With v2-sregTM, we obtain for MoSi2-type Ti2Zn [I4/mmm] a density of states within about 0.4 eV of the Fermi level of 0.836 states/eV per atom.

Calculations on LiCoIrSi [F-43m] (1 + 1 superlattice) with HSE06 yield a density of states within about 0.4 eV of the Fermi level of 0.213 states/eV per atom, a shear modulus (Hill average) of 135.9 GPa, a Young's modulus (Hill average) of 339.0 GPa, a highest zone-centre vibration of the computed cell of 549.2 cm⁻¹, a Poisson's ratio (Hill average) of 0.247 and a longitudinal speed of sound in a polycrystal of 6.105 km/s.

With RPA@r2SCAN, we obtain for SrGeO₃ [Pm3̄m] a formation energy of -2.49 eV per atom.

With AM05, we obtain for HfRuSi [P6̄m2] a density of states within about 0.4 eV of the Fermi level of 0.676 states/eV per atom.